Simulation summary

Na2Li2NpO5 [Cm] by PBEsol -> formation energy -2.29 eV/atom
AuInPd2Sc4 [R-3m] by PBEsol -> formation energy -0.76 eV/atom
AlMoNbV [Ama2] by PET-OMAD-S (machine-learned potential) -> formation energy -0.16 eV/atom
Cu2Pt [P-3m1] by TM (remark: doubtful: it includes the strain energy of another functional's geometry) -> formation energy -0.08 eV/atom
Mo3Re2S10 [Cm], two-dimensional structure, 1L nanosheet by BEEF-vdW (remark: doubtful: it includes the strain energy of another functional's geometry) -> formation energy -0.61 eV/atom
Hf2VPtSe6Te2 [Pm] by rev-vdW-DF2 -> formation energy -0.79 eV/atom
Ge3Ni4Pd4Sn [Fmm2] by r2SCAN -> formation energy -0.38 eV/atom
Ag2CdS3SeSi [Cm] by r2SCAN+rVV10 -> formation energy -0.55 eV/atom
Al2Ga3P2Sb3 [R3m] by r2SCAN+SOC (remark: doubtful: it includes the strain energy of another functional's geometry) -> formation energy -0.32 eV/atom
As5GaIn4 [I4/m] by SCAN+rVV10 (remark: doubtful: it includes the strain energy of another functional's geometry) -> formation energy -0.05 eV/atom
OPtTi3 [I4/mcm] by PBEsol -> formation energy -1.59 eV/atom
GaLa2Pt6 [C2/m] by HSE06 (remark: doubtful: it includes the strain energy of another functional's geometry) -> formation energy -1.12 eV/atom
Hf3Mo2Pd [Cmmm] by MACE-MPA-0 (machine-learned potential) -> formation energy -0.31 eV/atom
N3Sc2Y [Pmmn] by r2SCAN+SOC (remark: doubtful: it includes the strain energy of another functional's geometry) -> formation energy -2.07 eV/atom
Nb3S4 [P-3m1] by r2SCAN+D3(BJ)-ATM+SOC -> formation energy -1.32 eV/atom
S5SeSn3 [P31m] by LDA -> formation energy -0.47 eV/atom